Compound  Case  Method  Remark  Result
CCHCHC(C)C adsorbed on Ir(211) already carrying 3.7 O adatoms per square nanometre  periodic surface cell of 1.09 square nanometres  r2SCAN+rVV10//rev-vdW-DF2  the same calculation in rev-vdW-DF2 missed its lab check on clean surfaces  formation energy with CH$_{4}$(g) and H$_{2}$(g) as reference states 8.72 eV; adsorption energy difference from the bare surface (positive if weaker) 1.63 eV
O_i near the interfaces of the HfO$_{2}$/SiO$_{2}$/Si(001) stack  0.8 Å into the Si from interface 1, the upper (001) face of Si against SiO2, bonded to 2 Si at charge 0, bonded to 2 Si at charge -2, Fermi level at the VBM of Si, against O2 molecules  DFT-HSE06  one site in one model; not converged with the cell's size; its depth differs with its charge; not checked against measurements  formation energy, charge state -1 1.72 eV
CH$_{2}$C(CH)CH$_{2}$ on Al/Ru-terminated RuAl(110)  -  optB88-vdW//rev-vdW-DF2  the same calculation in rev-vdW-DF2 missed its lab check  formation energy with CH$_{4}$(g) and H$_{2}$(g) as reference states 3.49 eV
CH$_{3}$CHOH adsorbed on Ru(0001) already carrying 11.8 F adatoms per square nanometre  periodic surface cell of 1.02 square nanometres  rev-vdW-DF2  this method missed its lab check on clean surfaces; includes a transfer of charge that depends on the cell, and is probably overstated  ΔE$_{f}$ (vs. CH$_{4}$(g), H$_{2}$O(g), H$_{2}$(g)) 0.57 eV
atomic Ni adsorbed on Al-terminated Ni2Al3(10-11)  -  rev-vdW-DF2  this method missed its lab check; a site beneath the surface is lower  formation energy with respect to Ni(s) -0.06 eV
CH$_{2}$CHCO(ads) on Ni(111)  -  optB88-vdW//rev-vdW-DF2  the same calculation in rev-vdW-DF2 missed its lab check  ΔE$_{f}$ (vs. CH$_{4}$(g), H$_{2}$O(g), H$_{2}$(g)) 3.28 eV
ZnF adsorbed on Pt(111)  -  rev-vdW-DF2  this method missed its lab check  formation energy relative to Zn(s), HF(g) and H$_{2}$(g) -1.26 eV
SiClI$_{2}$(ads) on Mo$_{5}$Si$_{3}$(110) with Si termination  -  optB88-vdW//rev-vdW-DF2  the same calculation in rev-vdW-DF2 missed its lab check  formation energy referenced to gas-phase HCl, SiH$_{4}$, HI and H$_{2}$ -3.83 eV